- low-density non-crystalline InGaZnO₄ (mass density 4.75 g/cm³), In atom (bonded to 4 O at 2.02 to 2.09 Å), sample 8, generated by quenching, no defect introduced: r²SCAN with semicore states (remark: such values missed their lab check, which had only other elements; a learned potential made the glass) quadrupole coupling C_Q of ¹¹⁵In -242 MHz